DFT results

HSE06@PBE run on ordered InCl0.25I0.75 (space group No. 156) finished: computed band gap = 0.51 eV
GGA-PBE run on GeHf2N4 (space group No. 6) finished: mean distance from the Hf site to its 4 nearest neighbours = 2.054 Å
PET-OMat-S (machine-learned potential) run on Co2CuIn (space group P3m1) (remark: without LO-TO splitting) finished: highest zone-center phonon = 257 cm-1
AM05 run on PtPd3Si4 (space group Pm) finished: computed band gap = 0.00 eV
vdW-DF2 run on ordered Li2Si0.5Ge0.5O3 (space group No. 8), under uniaxial strain of +2.4% in the [001] direction, other dimensions fixed finished: hole mass (harmonic mean over directions) = 3.211 m_e, energy relative to the unstrained cell = 2.505 meV/atom, uniaxial stress, positive in tension = 3.037 GPa
EAM (force field) run on L12 NiAu3 (space group No. 221) (remark: without LO-TO splitting) finished: highest zone-center phonon = 156 cm-1
GGA-PBE run on Zn3Au3GaSb (space group No. 160) finished: density = 10.74 g/cm³, mean distance to the nearest neighbour = 2.678 Å, lattice constant a = 4.319 Å, lattice constant c = 28.09 Å, mean distance from the Zn site to its first shell of neighbours = 2.990 Å
MEAM (force field) run on Fe2CoMn (space group No. 160), -0.5% (0001) biaxial strain finished: volume = 11.6 Å³/atom